Simulation summary

[PBEsol] Zn3Mn2VTi2 in Amm2, no. 38, +1% biaxial strain in the (001) plane (remark: doubtful): mean atomic volume = 13.6 Å^3/atom
[PET-OMAD-S (machine-learned potential)] Zr2HfBa3O9 in Cmmm, no. 65, +1% biaxial strain in the (001) plane, other dimensions held: strain energy = 3.408 meV per atom, average in-plane stress (tensile positive) = 3.660 GPa
[PBEsol] Zn3Cu2O5 in Imm2, no. 44 (remark: doubtful): mean atomic volume = 11.6 Å^3/atom
[SCAN] Co2MoW in Cmmm, no. 65: N(E) within ~0.2 eV of E_F = 0.494 states/eV per atom, Fermi velocity averaged over the Fermi surface = 5.788 10⁵ m/s